C2H2* dissociation to 2 CH* on Mo(110) / rev-vdW-DF2 / breaking C–C bond length in the transition state 2.02 Å / magnitude of the imaginary frequency at the transition state in the rigid-slab approximation 446 cm⁻¹ / net Bader charge on the adsorbate in the activated complex -1.48 e / ΔE_ZPE‡ for the forward reaction -0.09 eV
CH2C(C)C(CH2)O(ads) → CH2CO(ads) + CH2CC(ads) on Ru(10-11) / rev-vdW-DF2 / breaking C–C bond length in the transition state 1.92 Å / magnitude of the imaginary frequency at the transition state in the rigid-slab approximation 424 cm⁻¹ / net Bader charge on the adsorbate in the activated complex -1.24 e / ΔE_ZPE‡ for the forward reaction -0.06 eV
cyclo[C(O)CCHCHCHCCH2CH2]_ad → CCHCHCHCCH2CH2CO_ad on the (211) surface of Rh / rev-vdW-DF2 / breaking C–C bond length in the transition state 2.04 Å / magnitude of the imaginary frequency at the transition state in the rigid-slab approximation 549 cm⁻¹ / net Bader charge on the adsorbate in the activated complex -0.92 e / ΔE_ZPE‡ for the forward reaction -0.07 eV
the reaction CCHCHCHCC* → CCHCHCHC* + C* on Ir(211) / rev-vdW-DF2 / breaking C–C bond length in the transition state 2.07 Å / magnitude of the imaginary frequency at the transition state in the rigid-slab approximation 326 cm⁻¹ / net Bader charge on the adsorbate in the activated complex -0.83 e / ΔE_ZPE‡ for the forward reaction -0.05 eV